Sc₄Bi₃Se [Cmmm] / r2SCAN / temperature coefficient of resistance (TCR) at 300 K: 0.36 % per K / electrical resistivity at 77 K: 5.1 uOhm cm / electrical resistivity ρ at 300 K of a 8 nm wire oriented along the most favourable of the three axes: 49 uOhm cm / current-weighted average electron MFP ⟨ℓ⟩ at 300 K: 8.4 nm / Drude lifetime τ_D at T = 300 K: 15 fs / electronic heat conductivity λ_e at 300 K by the Wiedemann–Franz–Lorenz law: 23 W/m·K
Zr₄BN₃ [Pm3̄m] / r2SCAN / temperature coefficient of resistance (TCR) at 300 K: 0.44 % per K / electrical resistivity at 77 K: 2.2 uOhm cm / electrical resistivity ρ at 300 K of a 8 nm wire oriented along the most favourable of the three axes: 36 uOhm cm / current-weighted average electron MFP ⟨ℓ⟩ at 300 K: 6.5 nm / Drude lifetime τ_D at T = 300 K: 7.2 fs / electronic heat conductivity λ_e at 300 K by the Wiedemann–Franz–Lorenz law: 31 W/m·K
Nb₈In [I4/mmm] / r2SCAN / temperature coefficient of resistance (TCR) at 300 K: 0.36 % per K / electrical resistivity at 77 K: 8.8 uOhm cm / electrical resistivity ρ at 300 K of a 8 nm wire oriented along the most favourable of the three axes: 32 uOhm cm / current-weighted average electron MFP ⟨ℓ⟩ at 300 K: 2.1 nm / Drude lifetime τ_D at T = 300 K: 4.7 fs / electronic heat conductivity λ_e at 300 K by the Wiedemann–Franz–Lorenz law: 14 W/m·K
LaY2Cu2Al7 [R-3m] / r2SCAN / temperature coefficient of resistance (TCR) at 300 K: 0.38 % per K / electrical resistivity at 77 K: 3.0 uOhm cm / electrical resistivity ρ at 300 K of a 8 nm wire oriented along the most favourable of the three axes: 40 uOhm cm / current-weighted average electron MFP ⟨ℓ⟩ at 300 K: 9.0 nm / Drude lifetime τ_D at T = 300 K: 15 fs / electronic heat conductivity λ_e at 300 K by the Wiedemann–Franz–Lorenz law: 31 W/m·K
Hf₅Ge₃ [P6₃/mcm] / PBEsol + spin-orbit coupling / temperature coefficient of resistance (TCR) at 300 K: 0.35 % per K / electrical resistivity at 77 K: 7.0 uOhm cm / electrical resistivity ρ at 300 K of a 8 nm wire oriented along the most favourable of the three axes: 33 uOhm cm / current-weighted average electron MFP ⟨ℓ⟩ at 300 K: 6.5 nm / Drude lifetime τ_D at T = 300 K: 15 fs / electronic heat conductivity λ_e at 300 K by the Wiedemann–Franz–Lorenz law: 19 W/m·K
YNiSi3 [Cmmm] / r2SCAN / temperature coefficient of resistance (TCR) at 300 K: 0.37 % per K / electrical resistivity at 77 K: 4.1 uOhm cm / electrical resistivity ρ at 300 K of a 8 nm wire oriented along the most favourable of the three axes: 32 uOhm cm / current-weighted average electron MFP ⟨ℓ⟩ at 300 K: 7.9 nm / Drude lifetime τ_D at T = 300 K: 9.5 fs / electronic heat conductivity λ_e at 300 K by the Wiedemann–Franz–Lorenz law: 25 W/m·K
LaRhAs [I41md] / r2SCAN / temperature coefficient of resistance (TCR) at 300 K: 0.35 % per K / electrical resistivity at 77 K: 17 uOhm cm / electrical resistivity ρ at 300 K of a 8 nm wire oriented along the most favourable of the three axes: 85 uOhm cm / current-weighted average electron MFP ⟨ℓ⟩ at 300 K: 2.9 nm / Drude lifetime τ_D at T = 300 K: 6.4 fs / electronic heat conductivity λ_e at 300 K by the Wiedemann–Franz–Lorenz law: 8.8 W/m·K
Ba2IrO3 [Immm] / r2SCAN / temperature coefficient of resistance (TCR) at 300 K: 0.41 % per K / electrical resistivity at 77 K: 1.7 uOhm cm / electrical resistivity ρ at 300 K of a 8 nm wire oriented along the most favourable of the three axes: 6.0 uOhm cm / current-weighted average electron MFP ⟨ℓ⟩ at 300 K: 21 nm / Drude lifetime τ_D at T = 300 K: 44 fs / electronic heat conductivity λ_e at 300 K by the Wiedemann–Franz–Lorenz law: 61 W/m·K
Ni₂PdSb₆ [P3̄1m] / r2SCAN / temperature coefficient of resistance (TCR) at 300 K: 0.35 % per K / electrical resistivity at 77 K: 3.8 uOhm cm / electrical resistivity ρ at 300 K of a 8 nm wire oriented along the most favourable of the three axes: 35 uOhm cm / current-weighted average electron MFP ⟨ℓ⟩ at 300 K: 13 nm / Drude lifetime τ_D at T = 300 K: 18 fs / electronic heat conductivity λ_e at 300 K by the Wiedemann–Franz–Lorenz law: 36 W/m·K
YRh₂B₂C [I4/mmm] / r2SCAN / temperature coefficient of resistance (TCR) at 300 K: 0.41 % per K / electrical resistivity at 77 K: 2.3 uOhm cm / electrical resistivity ρ at 300 K of a 8 nm wire oriented along the most favourable of the three axes: 31 uOhm cm / current-weighted average electron MFP ⟨ℓ⟩ at 300 K: 8.2 nm / Drude lifetime τ_D at T = 300 K: 12 fs / electronic heat conductivity λ_e at 300 K by the Wiedemann–Franz–Lorenz law: 40 W/m·K
NiAs-type PtSb [P63/mmc] / PBEsol + spin-orbit coupling / temperature coefficient of resistance (TCR) at 300 K: 0.34 % per K / electrical resistivity at 77 K: 4.3 uOhm cm / electrical resistivity ρ at 300 K of a 8 nm wire oriented along the most favourable of the three axes: 32 uOhm cm / current-weighted average electron MFP ⟨ℓ⟩ at 300 K: 6.3 nm / Drude lifetime τ_D at T = 300 K: 6.8 fs / electronic heat conductivity λ_e at 300 K by the Wiedemann–Franz–Lorenz law: 37 W/m·K
alpha-Al / r2SCAN / temperature coefficient of resistance (TCR) at 300 K: 0.40 % per K / electrical resistivity at 77 K: 0.19 uOhm cm / electrical resistivity ρ at 300 K of a 8 nm wire oriented along the most favourable of the three axes: 9.1 uOhm cm / current-weighted average electron MFP ⟨ℓ⟩ at 300 K: 27 nm / Drude lifetime τ_D at T = 300 K: 15 fs / electronic heat conductivity λ_e at 300 K by the Wiedemann–Franz–Lorenz law: 340 W/m·K
silver subfluoride (Ag2F) [P-3m1] / r2SCAN / temperature coefficient of resistance (TCR) at 300 K: 0.36 % per K / electrical resistivity at 77 K: 2.8 uOhm cm / electrical resistivity ρ at 300 K of a 8 nm wire oriented along the most favourable of the three axes: 27 uOhm cm / current-weighted average electron MFP ⟨ℓ⟩ at 300 K: 16 nm / Drude lifetime τ_D at T = 300 K: 14 fs / electronic heat conductivity λ_e at 300 K by the Wiedemann–Franz–Lorenz law: 48 W/m·K
Y₄PdGa₁₂ [Im3̄m] / r2SCAN / temperature coefficient of resistance (TCR) at 300 K: 0.36 % per K / electrical resistivity at 77 K: 4.6 uOhm cm / electrical resistivity ρ at 300 K of a 8 nm wire oriented along the most favourable of the three axes: 57 uOhm cm / current-weighted average electron MFP ⟨ℓ⟩ at 300 K: 11 nm / Drude lifetime τ_D at T = 300 K: 14 fs / electronic heat conductivity λ_e at 300 K by the Wiedemann–Franz–Lorenz law: 27 W/m·K
Mo6AlGe [Pm-3] / r2SCAN / temperature coefficient of resistance (TCR) at 300 K: 0.38 % per K / electrical resistivity at 77 K: 2.1 uOhm cm / electrical resistivity ρ at 300 K of a 8 nm wire oriented along the most favourable of the three axes: 35 uOhm cm / current-weighted average electron MFP ⟨ℓ⟩ at 300 K: 5.8 nm / Drude lifetime τ_D at T = 300 K: 9.8 fs / electronic heat conductivity λ_e at 300 K by the Wiedemann–Franz–Lorenz law: 38 W/m·K
YNi₂B₂C [I4/mmm] / r2SCAN / temperature coefficient of resistance (TCR) at 300 K: 0.42 % per K / electrical resistivity at 77 K: 3.9 uOhm cm / electrical resistivity ρ at 300 K of a 8 nm wire oriented along the most favourable of the three axes: 40 uOhm cm / current-weighted average electron MFP ⟨ℓ⟩ at 300 K: 3.6 nm / Drude lifetime τ_D at T = 300 K: 6.4 fs / electronic heat conductivity λ_e at 300 K by the Wiedemann–Franz–Lorenz law: 22 W/m·K